DFT results

formula & space group & system & functional & average volume per atom [Å³ per atom] \\
\hline
tetragonal HgCs$_{2}$Se & P4/mmm & P4/mmm atomic arrangement with 67% mixed pairs & DFT (PBEsol) & 37.5 \\
orthorhombic Si$_{7}$C$_{3}$Ge$_{4}$ & Imm2 & at p = 10 GPa & DFT (PBEsol) & 14.7 \\
orthorhombic Al$_{2}$GaSr$_{2}$Ge & Pmm2 & (100) plane strained biaxially by +1.5% & DFT (PBEsol) & 26.2 \\
orthorhombic Zr$_{2}$HfBa$_{3}$O$_{9}$ & Cmmm & (001) plane strained biaxially by +1.5% & PET-OMAD-S (machine-learned potential) & 14.9 \\
rhombohedral TiAl$_{2}$BaO$_{6}$ & R32 & - & rigid-ion Morse (force field) & 11.2 \\
trigonal NiCo$_{2}$V$_{3}$Si$_{3}$ & P3m1 & - & DFT-LDA & 12.8 \\
orthorhombic Ag$_{2}$AuPd & Pmm2 & - & EAM (force field) & 16.3 \\
TiPt2Se6 & P-3m1 & +1.2% uniaxial strain along [1-100] & PBE+D3(BJ) & 20.6 \\